Calculated properties

According to PBEsol+DMFT at 600 K with J = 0.84 eV and a fixed double counting, paramagnetic, hexagonal MoMnP (P-62m, No. 189) (j: 0.84, double counting: fixed, kelvin: 600) has a calculated paramagnetic-phase band gap from dynamical mean-field theory of 0.0 eV, a DFT+DMFT mass enhancement factor of 2.1, a γ per formula unit (DMFT) of 28.6 mJ/(mol K²), a largest long-lived local moment of the paramagnet along a single axis from dynamical mean-field theory of 1.4 μB and a max. local √⟨m_z²⟩ (DMFT) of 2.36 μB.

According to PBEsol+DMFT at 600 K with a fixed double counting, paramagnetic, Ti4CoNi5Sn4 (I-42m) (double counting: fixed, kelvin: 600) has a calculated paramagnetic-phase band gap from dynamical mean-field theory of 0.0 eV, a DFT+DMFT mass enhancement factor of 1.8, a γ per formula unit (DMFT) of 34.7 mJ/(mol K²), a largest long-lived local moment of the paramagnet along a single axis from dynamical mean-field theory of 0.9 μB and a max. local √⟨m_z²⟩ (DMFT) of 1.63 μB.

At the PBEsol+DMFT at 600 K with no U on the anions, paramagnetic level, β-MnO2 (double counting: following, kelvin: 600) shows a calculated paramagnetic-phase band gap from dynamical mean-field theory of 0.9 eV, a largest long-lived local moment of the paramagnet along a single axis from dynamical mean-field theory of 2.8 μB and a max. local √⟨m_z²⟩ (DMFT) of 3.03 μB. Experiment gives MnO2 (pyrolusite, P42/mnm) a band gap of 0.25 eV.

At the PBEsol+DMFT at 600 K with a fixed double counting, paramagnetic level, orthorhombic LaCoNi4 (Cmmm, No. 65) (double counting: fixed, kelvin: 600) shows a calculated paramagnetic-phase band gap from dynamical mean-field theory of 0.0 eV, a DFT+DMFT mass enhancement factor of 2.1, a γ per formula unit (DMFT) of 62.3 mJ/(mol K²), a largest long-lived local moment of the paramagnet along a single axis from dynamical mean-field theory of 1.0 μB and a max. local √⟨m_z²⟩ (DMFT) of 1.64 μB.